Calculated properties

gas-phase formation of ScBr2I and HBr from ScBr3 and HI by protonolysis by collision-limit rate theory on ωB97M-V//ωB97X-D3(BJ) (remark: this method missed its lab check on rates; no saddle was found, and the real rate may be far lower) => common logarithm of an upper bound on the high-pressure-limit reaction probability per collision at 100 °C -1.5, common logarithm of an upper bound on the high-pressure-limit reaction probability per collision at 200 °C -1.1, common logarithm of an upper bound on the high-pressure-limit reaction probability per collision at 300 °C -0.8, common logarithm of an upper bound on the high-pressure-limit reaction probability per collision at 400 °C -0.7